At the r2SCAN+U level, CaCrO3 (space group Pnma) shows a shear modulus μ of 108 GPa and a modulus of elasticity of 274 GPa.
At the r2SCAN level, NaSrAs (space group P-62m) shows a shear modulus μ of 29 GPa and a modulus of elasticity of 69 GPa.
At the r2SCAN level, cobalt tin silicide (Co3Sn5Si) (space group C2/m) shows a shear modulus μ of 46 GPa and a modulus of elasticity of 117 GPa.
At the r2SCAN+rVV10 level, Th2Co2In (space group P4/mbm) shows a shear modulus μ of 36 GPa and a modulus of elasticity of 97 GPa.
According to r2SCAN, In3VO7 (space group Cmcm) has a shear modulus μ of 69 GPa and a modulus of elasticity of 182 GPa.
According to r2SCAN, the Ca-Rh-In compound CaRhIn (space group Pnma) has a shear modulus μ of 25 GPa and a modulus of elasticity of 68 GPa.
According to r2SCAN, the Li-Mg-Pd-Ga compound LiMgPdGa (space group F-43m) has a shear modulus μ of 40 GPa and a modulus of elasticity of 103 GPa.
According to r2SCAN, Al(IO3)3 (space group P6_3) has a shear modulus μ of 24 GPa and a modulus of elasticity of 61 GPa.
At the r2SCAN+rVV10 level, magnesium zirconium chloride (MgZrCl6) (space group P-31c) shows a shear modulus μ of 10 GPa and a modulus of elasticity of 24 GPa.
According to r2SCAN, nickel iridium silicide (NiIrSi) (space group F-43m) has a shear modulus μ of 88 GPa and a modulus of elasticity of 234 GPa.
According to r2SCAN+rVV10, Ga3AsSe3 (space group Cm) has a shear modulus μ of 29 GPa and a modulus of elasticity of 72 GPa.
At the r2SCAN level, Hf4CN3 (space group R-3m) shows a shear modulus μ of 180 GPa and a modulus of elasticity of 443 GPa.